Simulation summary

1. ScInN2 (P4/mmm): SevenNet-0 (machine-learned potential) (remark: without LO-TO splitting) highest zone-center phonon frequency 445 cm⁻¹